Hf8Zr2C7N in Cc, far pair; hybrid DFT (HSE06); density of states within about 0.4 eV of the Fermi level 0.247 states/eV per atom
ScRhAu2 in I-4m2; r2SCAN+SOC; density of states within about 0.4 eV of the Fermi level 0.444 states/eV per atom
tetragonal Pt8PdNi7 in I4/mmm, middle dopant–dopant configuration; DFT (PBEsol); density of states within about 0.4 eV of the Fermi level 1.520 states/eV per atom; spin polarisation near the Fermi level -31.11 %; net spin moment of the cell 14.56 μB; largest spin moment on one atom 0.709 μB; interaction energy of the pair (negative for attraction) -0.003 eV
hexagonal AlCu3 in P63/mmc; DFT (PBEsol); density of states within about 0.4 eV of the Fermi level 0.292 states/eV per atom
Cr3Si-type Mo3Si, W atom occupying a Mo lattice site (W_Mo), 1 of 24 replaced; DFT (r2SCAN); density of states within about 0.4 eV of the Fermi level 0.461 states/eV per atom
rhombohedral Zn2Ag7Ca3 in R-3m; DFT (PBEsol); density of states within about 0.4 eV of the Fermi level 0.467 states/eV per atom; shear modulus (Hill average) 21.54 GPa; Young's modulus (Hill average) 58.85 GPa; elastic constant C11 98.39 GPa; elastic constant C12 60.29 GPa; elastic constant C13 57.44 GPa
orthorhombic GaCu4Ge in Imma; r2SCAN+D3(BJ); density of states within about 0.4 eV of the Fermi level 0.215 states/eV per atom
tetragonal VBa2S4 in I4/mmm, In atom occupying a vanadium lattice site (In_V), 1 of 5 replaced; r2SCAN+rVV10; density of states within about 0.4 eV of the Fermi level 0.281 states/eV per atom; spin polarisation near the Fermi level 77.17 %; net spin moment of the cell 3 μB; largest spin moment on one atom 0.905 μB
monoclinic Al6Ni3NbTa2 in Cm; mBEEF; density of states within about 0.4 eV of the Fermi level 0.614 states/eV per atom
hexagonal Al5W in P6322; AM05; density of states within about 0.4 eV of the Fermi level 0.193 states/eV per atom
orthorhombic PdIrGe2 in Pmn21; hybrid DFT (HSE06); density of states within about 0.4 eV of the Fermi level 0.138 states/eV per atom
B2 CoSi, Nb atom occupying a Co lattice site (Nb_Co), dopant: Nb, 12.5%; HSE03; density of states within about 0.4 eV of the Fermi level 0.282 states/eV per atom; spin polarisation near the Fermi level 11.02 %
ZrS in P4/nmm, Mg substituting for Zr, 25% Mg; DFT-LDA; density of states within about 0.4 eV of the Fermi level 0.363 states/eV per atom
tetragonal BiSn3Ag4Ba2 in P-4m2, In atom occupying a Sn lattice site (In_Sn) (4-fold site), 1 of 12 replaced; DFT (PBEsol); density of states within about 0.4 eV of the Fermi level 0.450 states/eV per atom
hexagonal Ta2CN in P-6m2, Ti atom occupying a Ta lattice site (Ti_Ta) (site 1 of 4), dopant: Ti, 12.5%; DFT (r2SCAN); density of states within about 0.4 eV of the Fermi level 0.401 states/eV per atom; spin polarisation near the Fermi level -8.84 %; net spin moment of the cell 3.157 μB; largest spin moment on one atom 0.594 μB
tetragonal Al4Pd3PtSr2 in P-4m2; WC; density of states within about 0.4 eV of the Fermi level 0.488 states/eV per atom